DFT results

the reaction NHNH* → 2 NH* on Ru(10-11); harmonic transition-state theory on r2SCAN+rVV10//rev-vdW-DF2 (remark: the same calculation in rev-vdW-DF2 missed its lab check on barriers); log10 of the forward rate constant in s⁻¹ (200 °C) 7.5; log10 of the forward rate constant in s⁻¹ (300 °C) 8.6; log10 of the forward rate constant in s⁻¹ (400 °C) 9.3; log10 of the backward rate constant in s⁻¹ (300 °C, per site at unit coverages) -9.5; log10 of the reaction probability per collision from the gas (300 °C) 0.0
Si(100)(2×1) with two F atoms per dimer (one on each Si), etch step F2(g) → F (on a further Si) + F (on the site's neighbour Si and the site's own Sn), with the surface's Si-Sn (the named bond) parted (the first reaction of F2 near the Sn-Si back bond of (*Si)2SnF2; once the site has reacted with 1 F2; Sn in place of the reacting Si atom), 1.18 nm² surface cell; rev-vdW-DF2//r2SCAN+rVV10 (remark: not checked against measurements); adsorption energy before reaction (negative if bound) -0.11 eV; reaction energy (from the separated reactants to the product) -5.65 eV
bulk SiGe (F-43m) in which 3.7% of the germanium sites are occupied by aluminum (impurity density 8.7×10²⁰ cm⁻³), ordered alloy, periodic dopants in charge state q = 0, undoped lattice parameters from r2SCAN, w/o SOC; HSE06 on r2SCAN geometries (remark: this method missed its lab check); optical effective mass (undoped host with as many holes in rigid bands) 0.329 m_e; unscreened plasma energy (undoped host with as many holes in rigid bands) 1.91 eV
CH₃C(C)(CH₃)NH₂* dissociation into CH₃C(C)CH₃* and NH₂* on Mo(110); r2SCAN+rVV10//rev-vdW-DF2 (remark: the same calculation in rev-vdW-DF2 missed its lab check); activation barrier from the adsorbed reactant 0.64 eV